DD-RSH-CAM gives Ca_{Ga} in GaAlSb2 in P-4m2 (chemically ordered alloy) a distance from the Ca atom to its nearest neighbour, Sb (charge 0) of 2.96 Å and a displacement of the Ca atom from the lattice site (charge 0) of 0.47 Å.